HSE06 gives titanium tungsten nitride (Ti₃WN₂) in No. 74 a lowest optical phonon at the zone centre (negative if imaginary) of -53.43 cm⁻¹. GFN1-xTB (tight binding) predicts that lead zinc selenide (Pb₃ZnSe₄) in No. 123 (remark: without LO-TO splitting) has a highest zone-center phonon of 172 cm⁻¹.